Calculated properties

Formula	Symmetry	Case	Functional	Remark	Result
monoclinic KMgSbBr2Cl4	C2	-	DFT (PBEsol)	-	V/N 30.8 Å^3/atom
trigonal Nb2W3S2Se8	P3m1	-	MVS	-	DOS near E_F (about ±0.4 eV) 0.442 states/eV per atom
tetragonal La2ScAlO6	I4/m	-	r2SCAN meta-GGA	-	electron effective mass 0.68 mₑ
tetragonal MgIrLi2	I4/mmm	-	optB86b-vdW	-	C11 81.76 GPa; C12 91.85 GPa; C13 50.58 GPa; C33 61.39 GPa; C44 37.94 GPa
tetragonal PdCoAu6	I4/mmm	-	DFT (PBEsol)	-	spin polarization near the Fermi level -60.60 %; largest on-site spin moment 1.879 μ_B
rhombohedral V4TiC5	R-3m	-2% (0001) biaxial strain	r2SCAN meta-GGA	-	V/N 8.9 Å^3/atom
TaNbNiAl5	Pmm2	-	r2SCAN meta-GGA	-	DOS near E_F (about ±0.2 eV) 0.597 states/eV per atom; G_Hill 86.43 GPa; Hill-averaged Young's modulus 216.0 GPa; ν (Hill average) 0.250; isotropic aggregate V_P 6.373 km s⁻¹; transverse wave speed c_T in a polycrystalline solid 3.680 km s⁻¹
rhombohedral CdInBiTe	R3m	-	DFT (PBEsol)	-	G_Hill 14.64 GPa; Hill-averaged Young's modulus 38.88 GPa; C11 60.60 GPa; C12 28.25 GPa; C13 23.86 GPa; C33 65.74 GPa
tetragonal Fe6GaGe	P4/mmm	+3% (001) biaxial strain	rSCAN	-	DOS near E_F (about ±0.2 eV) 0.450 states/eV per atom; spin polarization near the Fermi level 0.46 %; largest on-site spin moment 2.647 μ_B; strain energy per atom 7.479 meV atom⁻¹; mean in-plane stress (negative in compression) 2.947 GPa
SnSi6C2Ge5	R3m	at 3 GPa	r2SCAN meta-GGA	-	calculated band gap E_g 0.00 eV
monoclinic KHgSe	C2/m	-	HSE06@PBE	-	calculated E_g (direct) 1.433 eV
trigonal BaIrRhO6	P-31m	-	DFT (PBEsol)	-	DOS near E_F (about ±0.4 eV) 0.644 states/eV per atom; spin polarization near the Fermi level -0.18 %; largest on-site spin moment 0.027 μ_B; energy relative to the ordered P312 structure 16.52 meV atom⁻¹
BF2	P42/mnm	-	r2SCAN meta-GGA	doubtful: it includes the strain energy of another functional's geometry	relative energy vs. the P21/c polymorph 1296 meV atom⁻¹
monoclinic Au2Co2TeO6	C2/m	fixed Ag2Co2TeO6 cell	PBEsol+DMFT	-	maximum long-time d-shell magnetic moment in the paramagnetic phase 2.872 μ_B; highest instantaneous on-site magnetic moment of the d electrons 2.898 μ_B
tetragonal Cu3Fe7Ni2Pd2	P4mm	-	SevenNet-0 (machine-learned potential)	-	formation energy from the elements 0.08 eV atom⁻¹
tetragonal Rb2CdTiO4	I-4	fixed K2CdTiO4 cell	HSE06 hybrid DFT	doubtful: it relaxed to a cell whose proportions differ from the given one's by over 8%	calculated band gap E_g 4.75 eV